Calculated properties

We ran ωB97M-V/SMD//B3LYP-D4 on the second transition state in the aqueous cleavage of the Si-Si bond of SiH3-SiH3 (a cluster model of silicon) by HF (6 further explicit waters, etchant at 1 mol/L, associative path; at this point: Si-Si breaks and 2 H transfers) and found that its WBI(Si–Si_leaving) is 0.11, its IAO charge on the central Si atom is 1.03 e and its IAO charge on the leaving Si is -0.09 e. We ran ωB97M-V/SMD//B3LYP-D4 on the initial transition state for cleaving the Si-Si bond of Si(OH)₃-Si(SiH₃)₃ (cluster model of Si) with aqueous OH⁻ (3 further explicit waters, etchant at 1 mol/L, associative path; at this point: Si-O forms and H transfer) and found that its WBI(Si–Si_leaving) is 0.84, its IAO charge on the central Si atom is 1.56 e, its IAO charge on the leaving Si is -0.27 e and its Si-O Wiberg bond order (forming bond) is 0.22. We ran ωB97M-V/SMD//B3LYP-D4 on the initial transition state for cleaving the Si-Si bond of Si(OH)₃-SiH₂SiH₃ (cluster model of Si) with aqueous HF₂⁻ (3 further explicit waters, etchant at 1 mol/L, associative path; at this point: Si-F forms) and found that its WBI(Si–Si_leaving) is 0.88, its IAO charge on the central Si atom is 1.55 e, its IAO charge on the leaving Si is 0.12 e and its Si-F Wiberg bond order (forming bond) is 0.17. When the second transition state in the aqueous oxidation of the Si-Si bond of SiF3-SiF3 (a cluster model of silicon) by peracetic acid (3 further explicit waters, etchant at 1 mol/L, multistep oxidation; at this point: Si-O forms) is calculated with ωB97M-V/SMD//B3LYP-D4, the WBI(Si–Si_leaving) is 0.81, the IAO charge on the central Si atom is 1.58 e and the IAO charge on the leaving Si is 1.61 e. When the first transition state in the aqueous cleavage of the Si-Si bond of SiF-Si at a corner of a ten-atom cage cut from silicon and capped with H, as on a (111) face (a cluster model of silicon) by water (helped by NH3) (3 further explicit waters, etchant at 1 mol/L, associative path; at this point: Si-O forms and H transfer) is calculated with ωB97M-V/SMD//B3LYP-D4, the WBI(Si–Si_leaving) is 0.80, the IAO charge on the central Si atom is 0.75 e, the IAO charge on the leaving Si is 0.08 e and the Si-O Wiberg bond order (forming bond) is 0.35. We ran ωB97M-V/SMD//B3LYP-D4 on the second transition state in the aqueous cleavage of the Si-Si bond of Si(OH)3-SiH2F (a cluster model of silicon) by OH⁻ (3 further explicit waters, etchant at 1 mol/L, associative path; at this point: Si-Si breaks) and found that its WBI(Si–Si_leaving) is 0.36, its IAO charge on the central Si atom is 1.78 e and its IAO charge on the leaving Si is 0.35 e. When the first intermediate in the aqueous cleavage of the Si-Si bond of Si(OH)F-Si on an edge of a ten-atom cage cut from silicon and capped with H, as on a (100) face (a cluster model of silicon) by water (helped by NH3) (3 further explicit waters, etchant at 1 mol/L, associative path; at this point: adduct) is calculated with ωB97M-V/SMD//B3LYP-D4, the WBI(Si–Si_leaving) is 0.86, the IAO charge on the central Si atom is 1.26 e and the IAO charge on the leaving Si is -0.05 e. When the intermediate in the aqueous oxidation of the Si-Si bond of SiH(NH2)2-SiH3 (a cluster model of silicon-rich nitride) by HO2⁻ (3 further explicit waters, etchant at 1 mol/L, multistep oxidation; at this point: adduct) is calculated with ωB97M-V/SMD//B3LYP-D4, the WBI(Si–Si_leaving) is 0.87, the IAO charge on the central Si atom is 1.14 e, the IAO charge on the leaving Si is 0.26 e and the WBI(Si–O, new bond) is 0.38.